r2SCAN+D3(BJ) gives a sheet of BiSb₃Se₄Te₂ [Cm, #8] (1-layer-thick film) an ionization potential of 5.76 eV.
PBEsol+D3(BJ) predicts that the (100) surface of Ga5P2As2Sb [C2] (17.9 Å film) (remark: doubtful: it includes the strain energy of another functional's geometry) has a surface formation energy of 1.28 J/m2.